DFT results

Ba3ZnRuIrO9 [P-3m1, #164]; r²SCAN+rVV10; calculated density: 7.48 g/cc; formation energy with respect to competing phases: 6 meV/atom; cohesive energy of the solid: 5.32 eV atom⁻¹
FeNb2O6 [P42/mnm]; r²SCAN+U; calculated density: 5.36 g/cc; formation energy with respect to competing phases: 24 meV/atom